Computed values

At the HSE06 hybrid DFT level, FeScGe (I4/mmm) shows a calculated VBM–CBM gap of 0.00 eV. At the HSE06 hybrid DFT level, the (11-20) Ni2PdCo surface (R3m) (6.4 Å film) shows a calculated VBM–CBM gap of 0.00 eV. According to HSE06 hybrid DFT, a film, in (0001) orientation, of Sn3Ni2 (about 12 Å thick) has a calculated VBM–CBM gap of 0.00 eV. According to HSE06 hybrid DFT, PdSr2Ba3 (Immm) has a calculated VBM–CBM gap of 0.00 eV. According to r²SCANh, Sr2AsBr (I4_1/amd) has a calculated VBM–CBM gap of 2.01 eV. At the HSE12 level, the (001) Ga4Rh surface (P-42_1c) (6.5 Å film) shows a calculated VBM–CBM gap of 0.00 eV. At the HISS level, ZnPt2Rh (R-3m) shows a calculated VBM–CBM gap of 0.00 eV. According to HSE12s, a film, in (010) orientation, of Cu5Rh (about 7 Å thick) has a calculated VBM–CBM gap of 0.00 eV. According to HSE06 hybrid DFT, Sn2Si4CGe5 (R3) has a calculated VBM–CBM gap of 0.00 eV. At the OFR2 level, MoScO2 (R-3m) shows a calculated VBM–CBM gap of 0.00 eV. At the PBEsol+DMFT level, perovskite FeNaF3 shows a calculated VBM–CBM gap of 4.70 eV. According to HSE12, the (10-10) Bi2ZnSr6 surface (P-62m) (22.9 Å film) has a calculated VBM–CBM gap of 0.00 eV. At the HSE06 hybrid DFT level, CuYSi3 (P2/m) shows a calculated VBM–CBM gap of 0.00 eV. At the HSE06 hybrid DFT level, PdNaKAs2 (Cmcm) shows a calculated VBM–CBM gap of 1.36 eV. According to HSE06 hybrid DFT, the (100) Li2KF3 surface (I4/mmm) (5.6 Å film) has a calculated VBM–CBM gap of 7.66 eV. According to v2-sregTM, the (100) AgAu2SrGe surface (Imm2) (8.8 Å film) has a calculated VBM–CBM gap of 0.00 eV. According to r²SCAN+SOC, the (001) surface of V4Pd5 (I4/mmm) (3.7 Å film) has a calculated VBM–CBM gap of 0.00 eV. According to HSE06 hybrid DFT, the (10-10) Ir2Mg surface (P6_3/mmc) (13.4 Å film) has a calculated VBM–CBM gap of 0.00 eV. According to BEEF-vdW, the (001) surface of InMnI3 (C2/m) (10.6 Å film) (remark: not the ground state) has a calculated VBM–CBM gap of 1.53 eV. At the HSE03+SOC level, the (001) SnCa2Ba surface (Cmcm) (13.5 Å film) shows a calculated VBM–CBM gap of 0.00 eV. According to r2SCAN meta-GGA, ZnPdPt2Mg4 (C2/m) has a calculated VBM–CBM gap of 0.00 eV. At the r2SCAN meta-GGA level, the (100) Hf3Ca2O8 surface (C2/m) (5.2 Å film) (remark: doubtful: two programs disagree under PBEsol) shows a calculated VBM–CBM gap of 3.88 eV. According to HSE06 hybrid DFT, the (10-11) CuNi surface (R-3m) (6.4 Å film) has a calculated VBM–CBM gap of 0.00 eV. At the r²SCAN+D3(BJ) level, NbRhSe2Te2 (Pm) shows a calculated VBM–CBM gap of 0.00 eV. According to r²SCAN+D3(BJ), Al4CuZnO8 (F-43m) has a calculated VBM–CBM gap of 0.00 eV. According to HSEsol, InRuO4 (P2/c) (remark: not the ground state) has a calculated VBM–CBM gap of 1.37 eV. At the OFR2 level, GaPd2SrSi (P4/nmm) shows a calculated VBM–CBM gap of 0.00 eV. At the DFT (PBEsol) level, the (10-11) Fe6ZrGe6 surface (P6/mmm) (11.3 Å film) (remark: not the ground state) shows a calculated VBM–CBM gap of 0.00 eV. According to DFT (PBEsol), Al3PtMg3Ge2 (P-62m) has a calculated VBM–CBM gap of 0.00 eV. At the DFT (PBEsol) level, the (100) CdCs2GeTe4 surface (I-42m) (18.0 Å film) shows a calculated VBM–CBM gap of 0.82 eV. At the r2SCAN meta-GGA level, CuAu7Ag2 (Pm) shows a calculated VBM–CBM gap of 0.00 eV. At the DFT (PBEsol) level, a film, in (010) orientation, of Y6C2NTe3 (about 11 Å thick ({11-20} on the underlying hexagonal axes)) shows a calculated VBM–CBM gap of 0.00 eV.